First-principles data

compound  space group  case  method  remark  result
rock salt europium monoxide  -  uniaxial strain ∥ [111]: +1%  MACE-MPA-0 (machine-learned potential)  -  strain energy 0.767 meV per atom; uniaxial stress σ (positive in tension) 1.498 GPa
barium tin sulfide (BaSnS₂)  P2₁/c, monoclinic  +2% (010) biaxial strain  PET-OMat-S (machine-learned potential)  -  strain energy 5.348 meV per atom; mean in-plane normal stress in the tension-positive convention 1.295 GPa
Al4P2AsSb  Pmm2  +1% uniaxial strain along [100]  PBE  -  strain energy 0.742 meV per atom; uniaxial stress σ (positive in tension) 1.031 GPa
ZrTi3O8  C222  +1.5% uniaxial strain along [001]  PBEsol  -  strain energy 1.237 meV per atom; uniaxial stress σ (positive in tension) 2.258 GPa
WMo₃SSe₇  -  2D form, in-plane εxx = εyy = -2%  SevenNet-0 (machine-learned potential)  -  strain energy 11.09 meV per atom; average in-plane stress (tensile positive) -2.941 N/m
Cd3Se2Te  P3m1  +2.4% shear strain between [1-100] and [11-20]  PBEsol  -  strain energy 0.833 meV per atom; shearing stress 0.388 GPa
In₂AlAs₂Sb  Imm2, orthorhombic  +1.5% [010]/[001] shear strain  PET-OMAD-S (machine-learned potential)  -  strain energy 0.672 meV per atom; shearing stress 0.499 GPa
B20 NiSi  P213  -3% uniaxial strain along [111]  MACE-MPA-0 (machine-learned potential)  -  strain energy 5.965 meV per atom; uniaxial stress σ (positive in tension) -5.686 GPa
magnesium zinc oxide (MgZnO₂)  R3̄m, rhombohedral  (0001) biaxial strain, ε∥ = -4.5%, ε⊥ = 0  PBEsol  -  strain energy 57.76 meV per atom; mean in-plane normal stress in the tension-positive convention -23.41 GPa
rutile-type nickel fluoride  -  uniaxial strain ∥ [110]: +0.8%  PET-OMat-S (machine-learned potential)  -  strain energy 0.403 meV per atom; uniaxial stress σ (positive in tension) 1.402 GPa
intermetallic Sc₃Ta₃Cd₂  P4̄m2, tetragonal  -1% (100) biaxial strain  PET-OMat-S (machine-learned potential)  -  strain energy 1.397 meV per atom; mean in-plane normal stress in the tension-positive convention -1.135 GPa
scandium indium aluminum nitride (Sc₂InAlN₄)  R3̄m, rhombohedral  +1.2% (0001) biaxial strain  PET-OMat-S+D3(BJ) (machine-learned potential)  -  strain energy 4.453 meV per atom; mean in-plane normal stress in the tension-positive convention 5.375 GPa
3R-MoS2  R3m  +0.75% biaxial strain in the (0001) plane  GFN1-xTB (tight binding)  doubtful: it relaxed to a cell whose proportions differ from the given one's by over 8%  strain energy 1.184 meV per atom; mean in-plane normal stress in the tension-positive convention 1.394 GPa
SnPtS2Se2  P3m1  +1.2% uniaxial strain along [1-100]  MACE-MPA-0+D3(BJ) (machine-learned potential)  -  strain energy 1.087 meV per atom; uniaxial stress σ (positive in tension) 1.309 GPa
C15b ZrNi₅  -  +1.2% (111) biaxial strain  SevenNet-l3i5 (machine-learned potential)  -  strain energy 3.306 meV per atom; mean in-plane normal stress in the tension-positive convention 3.459 GPa
Sn₂Ge₂Se₃Te  Pm, monoclinic  +3.38% [010]/[001] shear strain  rev-vdW-DF2  -  strain energy 1.382 meV per atom; shearing stress 0.493 GPa